Computed values

Within r2SCAN+rVV10, the reaction S (adatom) + As (top layer) → S (top layer) + As (adatom) (incorporation of an adatom) on clean Si(001)-2×1, with its top layer of As (2.36 nm² cell) is found to have a mean length of the bonds between the sulfur adatom and neighbouring substrate atoms of 2.26 Å.
The etch step (*NH)(*O)SiF2 + HF(g) + H2O(g) → (*O)SiF3···*NH2 + H2O(g) (HF adding across the Si-N back bond, with H2O as the proton's relay; once the site has reacted with 1 HF) on amorphous Si₂N₂O with surface concentrations [NH₂] = 1.7 nm⁻², [OH] = 3.4 nm⁻² and [NH] = 3.4 nm⁻² (at the Si that starts bonded to F at 1.58, F at 1.60, O at 1.62 and N at 1.68 Å, 1.18 nm² cell) was studied in transition-state theory on r2SCAN+rVV10 (remark: this method missed its lab check on barriers; a higher saddle may lie on the way; a lower path may exist; its edge-sharing tetrahedra may be unusually reactive; one patch of a glass that a learned potential made; one site of one small amorphous model; the surface is metastable, as it has a lower form), where its decadic logarithm of the barrier-crossing rate constant in s⁻¹ from the adsorbed state at 25 °C equals -16.4, its decadic logarithm of the barrier-crossing rate constant in s⁻¹ from the adsorbed state at 250 °C equals -4.5 and its decadic logarithm of the barrier-crossing rate constant in s⁻¹ from the adsorbed state at 600 °C equals 1.7.
The band of the skeletal bend at CH bonded to two C and Ir (mixed with the bend of IrH bonded to 9 Ir; the 3rd highest in wavenumber of 3 such; 2 modes per cell) at the reacting site before the step C5H5* + H* → CpH (earlier: CpH dissociates at a bond to H) on adsorbate-free Ir(111) (1.0 nm² cell) was studied in r2SCAN+rVV10 (remark: not checked against measurements), where its IIR per cell (E ⊥ surface) equals 0.0 km/mol.
the gas-phase dissociation Cu(nacnac)(N2) → Cu(nacnac) + N2 (nacnac: N,N'-dimethyl-2,4-pentanediiminato) was studied in r2SCAN-D4//ωB97X-D3(BJ) (remark: not checked against measurements), where its bond strength (BDE, 0 K) equals 0.92 eV.
Within optB88-vdW//rev-vdW-DF2, HF adsorbed on the Co/Si-terminated CoSi₂(110) surface (remark: the same calculation in rev-vdW-DF2 missed its lab check) is found to have an E_ads (negative if bound) of -0.23 eV.
Within r²SCAN, B_{Be}–Hᵢ in wurtzite BeO (charge -2, atom: O with 3 Be at 1.57 to 1.67 Å and 1 B at 1.59 Å, 1.6 Å from the defect) is found to have an O Bader charge q (ground state) of -1.69 e and a Bader charge difference Δq of O (defective minus pristine crystal) of 0.03 e.
The reaction OH(surface) + HF(g) → F(surface) + H2O(g) on hydroxylated tetragonal SrTiO₃(001) (SrO termination, reconstructed) with Sr-Sr bridging OH and lattice OH, after replacing 6.6 OH per nm² with F (1.21 nm² cell) was studied in r2SCAN+rVV10 (remark: not checked against measurements), where its average ΔE of reaction over the coverage range from zero to the present coverage equals -0.62 eV and its mean energy of reaction for raising the coverage from 5.0 per nm² to this value equals -0.47 eV.
Within HSE06-D3(BJ)//r2SCAN+rVV10, the reaction N-H* + Al(iBu)3 → N-Al(iBu)2* + isobutane (first ligand exchange) on β-Si3N4(0001) with 6.0 NH2 and 6.0 NH per nm² (1.50 nm² cell) is found to have a calculated thin-slab band gap including surface states before the reaction of 4.14 eV, a vacuum-referenced highest occupied level of the unreacted slab of -4.87 eV, an E_LUMO − E_vac of the slab before reaction of -0.73 eV, a calculated E_gap (thin slab, incl. surface states, TS) of 4.39 eV, a calculated HOMO–LUMO gap of the thin slab after reaction (including surface states, any gaseous by-product removed) of 4.17 eV and a slab HOMO energy vs. vacuum after reaction (any gas-phase product removed) of -5.03 eV.
Within rev-vdW-DF2, Cu substituted at Al sites of the Al₃Sc(111)/graphene bilayer coincidence interface (one solute atom per 0.87 nm², matched at 3:16 surface cells, rotated by 30°, graphene strained by 1.8% and 1.8%) (remark: the same calculation in r2SCAN missed its lab check; an idealized interface, with no sites tried inside the graphene) is found to have a Rice-Wang embrittlement energy per solute atom, signed negative for embrittlers and positive for cohesion enhancers, solute ending up on the Al₃Sc fracture surface of 0.02 eV.
Within LDA on r2SCAN+rVV10 geometries, an antipolar o-ZrO₂ (201) film (Pbca, freestanding, 8 cation layers thick) (indexed on a 10.1 × 5.3 × 5.1 Å cell, with 6 H2O taken up on each face per 75 Å² cell) (remark: the same calculation in r2SCAN+rVV10 missed its lab check) is found to have a surface energy γ (mean of both faces, relative to the crystal and free H2O at 0 K) of -0.45 J m-2 and a ΔE_ads per H₂O vs. the bare slab (exothermic if negative) of -1.669 eV.
The reaction O-H* + AlH3(NEtMe2) → O-AlH2(NEtMe2)* + H2 (first ligand exchange) on α-cristobalite SiO2(101) with 4.9 single silanols per nm² (1.63 nm² cell) was studied in HSE06-D3(BJ)//r2SCAN+rVV10, where its calculated thin-slab band gap including surface states before the reaction equals 7.75 eV, its vacuum-referenced highest occupied level of the unreacted slab equals -9.20 eV, its E_LUMO − E_vac of the slab before reaction equals -1.44 eV, its calculated E_gap (thin slab, incl. surface states, TS) equals 6.14 eV, its calculated HOMO–LUMO gap of the thin slab after reaction (including surface states, any gaseous by-product removed) equals 6.70 eV and its slab HOMO energy vs. vacuum after reaction (any gas-phase product removed) equals -7.38 eV.
Within RPBE//rev-vdW-DF2, the reaction Hf(HN(CH3)2)(N(CH3)2)(NH2)* → Hf(N(CH3)2)(NH2)* + HN(CH3)2* on Hf/N-terminated HfN(100) (remark: this method puts whole depositions too far uphill) is found to have a reaction energy for separately adsorbed reactants and products of 0.10 eV.